DFT results

With HSE06 on r²SCAN geometries, we obtain for an O atom (bonded to 2 In and 1 Zn at 1.97 to 2.09 Å) in low-density amorphous InGaZnO<sub>4</sub> (5.53 g/cm³) (pristine, quenched model 1) (remark: such values missed their lab check; a learned potential made the glass) a ¹⁷O quadrupolar coupling constant C_Q of 4.48 MHz.